DFT results

## GeSi2N4 [Cc, No. 9], neutral Ge-on-Si antisite (GeSi) (site 2 of 2), 28 atoms per supercell
HSE06@PBE results
calculated max. energy gap near E_F: 4.716 eV
calculated highest occupied to lowest unoccupied eigenvalue gap: 4.716 eV

## ordered Mg0.2Zn0.8Te [R3m, No. 160]
PBE results
hole effective mass (harmonic mean over directions): 0.208 m0
G_Hill: 19.39 GPa
E_Hill: 50.24 GPa
elastic constant C11: 71.18 GPa
elastic constant C12: 27.53 GPa

## SnCuO2 [P4mm], sheet, 3 layers
PBE+D3(BJ) results
remark: doubtful
mean interlayer d-spacing: 4.326 Å

## Au2Ag [Immm, No. 71], neutral Ag monovacancy (VAg), 27 atoms per supercell
PBEsol results
average outward breathing displacement of the defect's nearest neighbours: -0.041 Å
max. displacement of host atoms: 0.054 Å

## RhPt [P4/mmm], (101) surface, 11.3 Å film
LDA results
remark: doubtful: it includes the strain energy of another functional's geometry
γ_surf: 2.3 J/m2

## In2Ga4P3As3 [Cm, No. 8]
PBEsol results
average nearest-neighbor distance around In (CN = 4): 2.558 Å
average nearest-neighbor distance around Ga (CN = 4): 2.421 Å

## (100)-oriented La2NiS4 surface [I4/mmm, No. 139], 7.0 Å thick layer
PW91 results
remark: doubtful: it includes the strain energy of another functional's geometry
γ_surf: 0.5 J/m2

## HfMoSi [Pnma], (100) surface, 13.8 Å film
PET-OMAD-S (machine-learned potential) results
γ_surf: 3.0 J/m2

## MgSiO3 [C2/m], (100) surface, 20.8 Å film
PBE results
γ_surf: 0.9 J/m2

## (10-10)-oriented HfN surface [P63/mmc, No. 194], 10.9 Å thick layer
LDA results
calculated VBM–CBM gap: 0.0 eV
experiment: bulk HfN (Fm-3m): band gap = 0 eV (a metal, no gap)

## Y2ScInN4 [I-4m2], neutral Y-on-Sc antisite, 32-atom cell, from the pure elements
PET-OMAD-S (machine-learned potential) results
E_f: 0.2 eV

## (111)-oriented Pd surface [Fm-3m, No. 225], 9.1 Å thick layer
PBE results
average nearest-neighbour interatomic distance: 2.780 Å
film thickness measured between the outermost atomic centers: 6.814 Å
minimum distance between any two atoms: 2.774 Å